crystal; space group; system; functional; remark; result
ZrIrSn; P6̄2c, No. 190; substitutional Ga on the Sn site, 1 in 12; DFT-r2SCAN; -; average DOS within approximately ±0.4 eV of the Fermi level 0.341 states/eV per atom
TaNbC2; P-6m2; N substituting for C (next to 3 Nb and 2 Ta), 1 in 16; DFT-HSE06; doubtful; average DOS within approximately ±0.4 eV of the Fermi level 0.322 states/eV per atom
Nb2V2B3; C2/m; -; DFT-HSE06; -; average DOS within approximately ±0.4 eV of the Fermi level 0.283 states/eV per atom
ZrNbV₂Ge₂; P4mm, No. 99; -; DFT-PBEsol; -; average DOS within approximately ±0.4 eV of the Fermi level 0.518 states/eV per atom
Y8As3Te4Se; R-3m; neutral As vacancy, 32-atom cell; DFT (LDA); -; average DOS within approximately ±0.4 eV of the Fermi level 0.451 states/eV per atom
Zn₂₅Cd₂; Cm, No. 8; far pair; DFT-r2SCAN; doubtful: the cells may differ in a second way, such as a distortion that only some of them made, so their differences needn't come from the stated change; "average DOS within approximately ±0.4 eV of the Fermi level 0.205 states/eV per atom; energy of the pair relative to the two isolated defects -0.050 eV"
IrAl₃; P6₃/mmc, No. 194; substitutional As on the Ir site, 25% As; optB86b-vdW; -; average DOS within approximately ±0.4 eV of the Fermi level 0.248 states/eV per atom
Hf2TaGe2; P4/mbm; -; LAK; -; average DOS within approximately ±0.4 eV of the Fermi level 0.371 states/eV per atom
1T-PdTe₂; -; -; HSE12; -; average DOS within approximately ±0.4 eV of the Fermi level 0.332 states/eV per atom
full-Heusler Co₂MnGa; -; substitutional Si on the Ga site, 1 in 8; DFT-PBEsol; -; "average DOS within approximately ±0.4 eV of the Fermi level 0.628 states/eV per atom; spin polarisation near the Fermi level 63.10 %; total spin magnetic moment of the cell 33.38 Bohr magnetons; max. atomic spin moment ms 2.810 Bohr magnetons"
L12 TiCo₃; -; substitutional Hf on the Ti site, 1 in 8; DFT-PBEsol; doubtful: the cells may be in different spin or electronic states, so their differences needn't come from the stated change; "average DOS within approximately ±0.4 eV of the Fermi level 1.258 states/eV per atom; spin polarisation near the Fermi level -42.06 %; total spin magnetic moment of the cell 19.13 Bohr magnetons; max. atomic spin moment ms 0.979 Bohr magnetons"
TaNb₅As₃P₃; Imm2, No. 44; neutral Ta vacancy, 48-atom cell; vdW-DF2; -; average DOS within approximately ±0.4 eV of the Fermi level 0.427 states/eV per atom
InGaAl₂Sb₄; P4̄2m, No. 111; -; DFT-PBEsol; -; average DOS within approximately ±0.4 eV of the Fermi level 0.404 states/eV per atom
Pt₃Cu₂Al₁₀; I4/mmm, No. 139; substitutional Co on the Cu site, 1 in 4; N12; -; average DOS within approximately ±0.4 eV of the Fermi level 0.391 states/eV per atom
Sc₆WSi₇; C2/c, No. 15; far pair; DFT-PBEsol; doubtful: the average over energy may be far from the value at the Fermi level itself, and can even change the other way; average DOS within approximately ±0.4 eV of the Fermi level 0.495 states/eV per atom
K₂VFCl₄; P4/mmm, No. 123; neutral K vacancy, 32-atom cell; DFT-PBEsol; -; "average DOS within approximately ±0.4 eV of the Fermi level 0.464 states/eV per atom; spin polarisation near the Fermi level 100 %; total spin magnetic moment of the cell 7 Bohr magnetons; max. atomic spin moment ms 1.384 Bohr magnetons"
Zr3Ir; C2; -; DFT (LDA); -; average DOS within approximately ±0.4 eV of the Fermi level 1.168 states/eV per atom
Ba₅V₅O₁₄; P3̄m1, No. 164; substitutional Hf on the vanadium site (site 2 of 3), 1 in 5; AM05; -; "average DOS within approximately ±0.4 eV of the Fermi level 0.356 states/eV per atom; spin polarisation near the Fermi level 57.71 %; total spin magnetic moment of the cell 3.999 Bohr magnetons; max. atomic spin moment ms 1.574 Bohr magnetons"
Ga₃B₁₅P₁₇O; P31m, No. 157; -; LAK; -; average DOS within approximately ±0.4 eV of the Fermi level 0.044 states/eV per atom
ScPt₁₂Sn₃; P4/mmm, No. 123; neutral antisite Sc on the Sn sublattice (site 1 of 2), 32-atom cell; DFT-r2SCAN; -; average DOS within approximately ±0.4 eV of the Fermi level 0.472 states/eV per atom
Fe₂AlSi; Pm3̄m, No. 221; neutral antisite Si on the Al sublattice (8-fold site), 32-atom cell; DFT-r2SCAN; -; average DOS within approximately ±0.4 eV of the Fermi level 0.746 states/eV per atom
HfRh₂Zn; Fm3̄m, No. 225; substitutional Au on the Rh site, 1 in 16; HSEsol; -; average DOS within approximately ±0.4 eV of the Fermi level 0.275 states/eV per atom
MgRuNi₂C; P4/mmm, No. 123; substitutional Fe on the Ru site, 1 in 6; r²SCAN+rVV10; doubtful: the average over energy may be far from the value at the Fermi level itself, and can even change the other way; average DOS within approximately ±0.4 eV of the Fermi level 0.415 states/eV per atom
Ca₃Cu₂Al₇; C2/m, No. 12; -; DFT-PBEsol; doubtful: it relaxed to a cell whose proportions differ from the given one's by over 8%; average DOS within approximately ±0.4 eV of the Fermi level 0.386 states/eV per atom
TiAl₂; Cmmm, No. 65; substitutional Li on the Al site (site 1 of 3), 1 in 24; DFT-r2SCAN; -; average DOS within approximately ±0.4 eV of the Fermi level 0.480 states/eV per atom
Ag₃Zn₂Al₆; R3̄m, No. 166; -; AM05; -; average DOS within approximately ±0.4 eV of the Fermi level 0.333 states/eV per atom
Y₆CoSb₂; P6̄2m, No. 189; -; SOGGA11; -; average DOS within approximately ±0.4 eV of the Fermi level 1.201 states/eV per atom
TiSnPt₂Se₈; P3m1, No. 156; neutral antisite Ti on the Pt sublattice (site 1 of 2), 36-atom cell; r²SCAN+D3(BJ); -; average DOS within approximately ±0.4 eV of the Fermi level 0.237 states/eV per atom
La8Ga2Si; P-1; -; DFT-r2SCAN; -; average DOS within approximately ±0.4 eV of the Fermi level 0.993 states/eV per atom
HfZr₂TiTe₈; P2/m, No. 10; -; r²SCAN+D3(BJ); -; average DOS within approximately ±0.4 eV of the Fermi level 0.325 states/eV per atom
Fe6Co4PtNi; Amm2; Ir substituting for Co (next to 5 Co, 8 Fe and 1 Ni), 1 in 12; DFT-r2SCAN; -; "average DOS within approximately ±0.4 eV of the Fermi level 0.634 states/eV per atom; spin polarisation near the Fermi level -59.51 %; max. atomic spin moment ms 3.019 Bohr magnetons"
Ba4Ca5; I4/mmm; -; DFT (LDA); -; average DOS within approximately ±0.4 eV of the Fermi level 1.472 states/eV per atom